Calculated properties

r²SCAN gives an O atom (bonded to 2 In and 1 Ga; 3.13 Å from the defect) at an O vacancy (charge 0; the missing O was bonded to 1 Ga and 3 Zn; nearest metals Ga at 1.6 Å, Zn at 1.8 Å, Zn at 1.8 Å, Zn at 3.1 Å and Ga at 3.4 Å) in InGaZnO$_{4}$ (amorphous, quench rate = 3 K/ps) (remark: such values missed their lab check; a learned potential made the glass) a C_Q (e²qQ/h) of ¹⁷O of 3.95 MHz and an EFG asymmetry parameter η of 0.47.